First-principles data

| Formula | Case | Method | Remark | Result |
|---|---|---|---|---|
| BH3 adsorbed on Ru(0001) with an Cl precoverage of 6.9 nm⁻² | lateral cell area: 1.02 nm² | optB88-vdW//rev-vdW-DF2 | the same calculation in rev-vdW-DF2 missed its lab check on clean surfaces | chemisorption or physisorption energy (negative if bound) -1.38 eV; coverage-induced change in adsorption energy from the clean surface (positive if weaker) 1.38 eV |
| N2H4 adsorbed on Mo(321) precovered with 6.3 I per nm² | 1.11 nm² cell | r²SCAN+rVV10//rev-vdW-DF2 | the same calculation in rev-vdW-DF2 missed its lab check on clean surfaces | chemisorption or physisorption energy (negative if bound) -1.54 eV; coverage-induced change in adsorption energy from the clean surface (positive if weaker) 0.51 eV |
| TaCl5 on Al-terminated Al3Ta(110) with a preadsorbed CH3 density of 7.2 × 10¹⁴ cm⁻² | lateral cell area: 1.4 nm² | r²SCAN+rVV10//rev-vdW-DF2 | the same calculation in rev-vdW-DF2 missed its lab check on clean surfaces; an adsorbed state may be short-lived; the layer has a lower arrangement that the search missed | chemisorption or physisorption energy (negative if bound) -0.64 eV |
| Ni(dmap)2 adsorbed on Ni/Si-terminated NiSi(111) precovered with 13.0 Si per nm² | 1.54 nm² cell, dmap: 1-dimethylamino-2-propoxide | optB88-vdW//rev-vdW-DF2 | the same calculation in rev-vdW-DF2 missed its lab check on clean surfaces; the search may have missed a lower arrangement of the layer | chemisorption or physisorption energy (negative if bound) -1.99 eV |
| CoCp2 adsorbed on a free monolayer of WSe2 | not dissociated, surface concentration 0.66E14 cm-2 | r²SCAN+rVV10 | not checked against measurements; the gap nearly closes, so it's sensitive to the cell and method | E_slab+ads − E_slab − E_ads,free -0.50 eV |
| BCl3/GaN(10-10)-(OH,H) with one OH on every top Ga and one H on every top N | not dissociated, surface concentration 1.01E14 cm-2 | ωB97M-V//r²SCAN+rVV10 | not checked against measurements; at best metastable, as a reacted form is lower in r2SCAN+rVV10; a bond of the surface opens | E_slab+ads − E_slab − E_ads,free -1.71 eV |
| SiH4 on NiSi2(111) with Si termination and an Ni precoverage of 15.6 per nm² | lateral cell area: 1.15 nm² | optB88-vdW//rev-vdW-DF2 | the same calculation in rev-vdW-DF2 missed its lab check on clean surfaces | chemisorption or physisorption energy (negative if bound) -1.27 eV |
| RuO2 on Al/Ru-terminated RuAl(110) | - | RPBE//rev-vdW-DF2 | the same calculation in rev-vdW-DF2 missed its lab check | chemisorption or physisorption energy (negative if bound) -3.72 eV; formation energy E_f with respect to solid ruthenium and gaseous H2O and H2 1.55 eV |
| aniline adsorbed on fluorinated rutile GeO2(110), with 5.6 terminal F and 5.6 bridging F per nm² | not dissociated, surface concentration 0.93E14 cm-2 | RPBE-D3//r²SCAN+rVV10 | not checked against measurements; the gap nearly closes, so it's sensitive to the cell and method; depends on the slab's thickness | E_slab+ads − E_slab − E_ads,free -1.07 eV |
| α-cristobalite SiO2(101) with 4.9 F per nm² and adsorbed Si2Cl6 | not dissociated, surface concentration 0.61E14 cm-2 | rev-vdW-DF2//r²SCAN+rVV10 | not checked against measurements | E_slab+ads − E_slab − E_ads,free -0.39 eV |
| atomic iodine adsorbed on rhodium (111) with fluorine preadsorbed at 11.9 atoms/nm² | lateral cell area: 1.01 nm² | RPBE//rev-vdW-DF2 | the same calculation in rev-vdW-DF2 missed its lab check on clean surfaces | chemisorption or physisorption energy (negative if bound) -1.39 eV; coverage-induced change in adsorption energy from the clean surface (positive if weaker) 1.26 eV |
| adsorbed SiH3 on a bare monoclinic ZrO2 (-111) surface | not dissociated, surface concentration 0.75E14 cm-2 | r²SCAN+rVV10 | not checked against measurements | E_slab+ads − E_slab − E_ads,free -1.75 eV |
| Si2H6/TiN(111) (Ti-terminated, clean) | not dissociated, surface concentration 1.08E14 cm-2 | r²SCAN+rVV10 | this method missed its lab check; the slab's magnetism is unchecked; the slab's magnetism is probably much exaggerated; at best metastable, as a reacted form is lower in r2SCAN+rVV10 | E_slab+ads − E_slab − E_ads,free -1.97 eV |
| AlI3 on Al/Sc-terminated Al3Sc(111) with 4.3 preadsorbed N(CH3)2 per nm² | lateral cell area: 1.16 nm² | r²SCAN+rVV10//rev-vdW-DF2 | the same calculation in rev-vdW-DF2 missed its lab check on clean surfaces; an adsorbed state may be short-lived | chemisorption or physisorption energy (negative if bound) -0.75 eV |
| CH2CNH* on Al/Cu-terminated η2-CuAl(001), Miller indices in the b < c < a setting | - | optB88-vdW//rev-vdW-DF2 | the same calculation in rev-vdW-DF2 missed its lab check | chemisorption or physisorption energy (negative if bound) -2.93 eV; reaction energy to form it from the gases CH4, NH3 and H2 1.31 eV |
| Co(EtCp)2 adsorbed on Si-terminated CoSi2(111) precovered with 4.7 I per nm² | lateral cell area: 1.49 nm² | RPBE//rev-vdW-DF2 | the same calculation in rev-vdW-DF2 missed its lab check on clean surfaces; includes a transfer of charge that depends on the cell, and is probably overstated | chemisorption or physisorption energy (negative if bound) 0.00 eV; coverage-induced change in adsorption energy from the clean surface (positive if weaker) 0.57 eV |
| atomic Cl adsorbed on Si-terminated C54-TiSi2(111) precovered with 3.9 (Cp) per nm² | lateral cell area: 1.82 nm² | optB88-vdW//rev-vdW-DF2 | the same calculation in rev-vdW-DF2 missed its lab check on clean surfaces; the surface itself rearranges; the layer has a lower arrangement that the search missed | chemisorption or physisorption energy (negative if bound) -3.40 eV |
| AlMe2(OiPr) adsorbed on amorphous HfO2 with 6.7 F per nm² | not dissociated, surface concentration 0.84E14 cm-2 | ωB97M-V//r²SCAN+rVV10 | not checked against measurements; one small patch, and a learned potential made the glass; counts from the monomer, though the vapour can be largely dimers; the surface is metastable, as it has a lower form | E_slab+ads − E_slab − E_ads,free -2.92 eV |
| SiH2(NEt2)2 adsorbed on bare In0.5Ga0.5As(110) | not dissociated, surface concentration 0.51E14 cm-2 | RPBE-D3//r²SCAN+rVV10 | the same calculation in r2SCAN+rVV10 missed its lab check; the alloy is an ordered stand-in | E_slab+ads − E_slab − E_ads,free -0.84 eV |
| HF on TaSi2(10-12) with Si termination and an F precoverage of 15.7 per nm² | lateral cell area: 1.53 nm² | r²SCAN+rVV10//rev-vdW-DF2 | the same calculation in rev-vdW-DF2 missed its lab check on clean surfaces; the surface itself rearranges; the layer rearranges into a lower form than its reference; the layer has a lower arrangement that the search missed; the search may have missed a lower arrangement of the layer; may include a further rebuilding of the surface | chemisorption or physisorption energy (negative if bound) -0.32 eV; coverage-induced change in adsorption energy from the clean surface (positive if weaker) -0.09 eV |
| N2 adsorbed on the (111) face of iridium with an existing adlayer of 1.9 EtCp/nm² | lateral cell area: 1.61 nm² | rev-vdW-DF2 | this method missed its lab check on clean surfaces | chemisorption or physisorption energy (negative if bound) -0.51 eV |
| Ni(PF3)4 on Al/Ni-terminated NiAl(110) with 1.8 preadsorbed PF3 per nm² | lateral cell area: 1.64 nm² | r²SCAN+rVV10//rev-vdW-DF2 | the same calculation in rev-vdW-DF2 missed its lab check on clean surfaces | chemisorption or physisorption energy (negative if bound) -0.67 eV; coverage-induced change in adsorption energy from the clean surface (positive if weaker) -0.15 eV |
| SiI2 on Mo3Si(110) with Si termination and an Cl precoverage of 4.4 per nm² | lateral cell area: 1.35 nm² | rev-vdW-DF2 | this method missed its lab check on clean surfaces | chemisorption or physisorption energy (negative if bound) -2.90 eV |
| Al(C2H5)2(acac) adsorbed on Al/Cu-terminated θ-CuAl2(101) | acac: acetylacetonate | optB88-vdW//rev-vdW-DF2 | the same calculation in rev-vdW-DF2 missed its lab check | chemisorption or physisorption energy (negative if bound) -1.39 eV; ΔE_form (ref. Al(s), CH4(g), H2O(g), H2(g)) 4.45 eV |